Computed values

With r²SCAN+rVV10, we obtain for perovskite CaTiO3 with 4 K on the Ca site and 4 Nb on the Ti site in 8 formula units (SG P1, 1 SQS cell, unstressed) (remark: not checked against measurements) an effective coordination number of K of 10.7, a largest displacement of K from its ideal site of 0.12 Å, a mean bond length of Ti of 1.944 Å, a shortest bond of Ti of 1.795 Å, an effective coordination number of Ti of 5.4 and a largest displacement of Ti from its ideal site of 0.21 Å.